CsLi3F4 [P-62c] by DFT-HSE06 => theoretical energy band gap 8.07 eV